DFT results

SrCd5Bi4 in P-3m1, +1% uniaxial strain along [11-20]; LDA; density of states within about 0.2 eV of the Fermi energy: 0.283 states/eV per atom
monoclinic MnAu6Zn in C2/m; MS1; net spin moment: 0.54 μB/atom
monoclinic Pd6MnNiS8 in P2/m, [100] axis strained uniaxially by +1%; BEEF-vdW; density of states within about 0.4 eV of the Fermi energy: 0.294 states/eV per atom; spin polarisation in the vicinity of the Fermi level: -20.68 %; maximum local spin moment: 3.722 μB
cubic VRe2 in Fd-3m, in the VMn2 lattice; LDA (VWN); calculated electronic band gap: 0.00 eV
monoclinic C6H6IP in P21/m, [010] axis strained uniaxially by -0.8%; HSE03; calculated E_g^dir: 3.622 eV
tetragonal Mn2SnGe in I4mm, +3% equibiaxial strain in (001); r2SCAN; lattice constant a: 2.962 angstrom; unit cell dimension c: 14.10 angstrom; D_calc: 8.088 g/cm^3; average nearest-neighbor distance ⟨d_NN⟩: 2.532 angstrom; shortest Mn–neighbor distance in the first coordination shell: 2.480 angstrom; longest Mn–X distance (X = first-shell neighbor): 2.962 angstrom
monoclinic Sc4InSeS2 in P2/m; LDA; atomic volume: 18.7 Å³/atom
trigonal Mn2Ga2Si in P-3m1, moments aligned ferromagnetically; mBEEF; net spin moment: 0.91 μB/atom
rhombohedral PdAlSn in R3m, in the PdInSn lattice; MS-PBEl; density of states within about 0.2 eV of the Fermi energy: 0.478 states/eV per atom; mean Fermi speed: 7.045 10⁵ m/s
trigonal Ti2Ir3Ru3 in P-3m1; HSE06; calculated electronic band gap: 0.00 eV
Cd2SeTe in R3m; HSE06; calculated electronic band gap: 1.08 eV
tetragonal CO2 in P42/mnm, at a pressure of 3 GPa; r2SCAN+D3(BJ); lowest zone-centre optic mode frequency (negative when imaginary): 138.6 cm⁻¹
cubic Ta3NbFe4Co4Ga4 in P-43m; BEEF-vdW; net spin moment: 0.25 μB/atom
monoclinic Na5HF4 in C2/m, -0.5% equibiaxial strain in (010); HSE06; longest Na–X distance (X = first-shell neighbor): 2.355 angstrom; strain component in the direction normal to (010): 0.289 %
monoclinic BaAuAg in C2/m, [100] axis strained uniaxially by -0.75%; r2SCAN; density of states within about 0.2 eV of the Fermi energy: 0.372 states/eV per atom; strain energy: 0.246 meV per atom; uniaxial stress (tension positive): -0.357 GPa
AuPF6 in Fm-3m, on the lattice of AuAsF6; PBEsol (remark: doubtful); harmonic average of the effective mass of holes over crystal directions: 4.611 m₀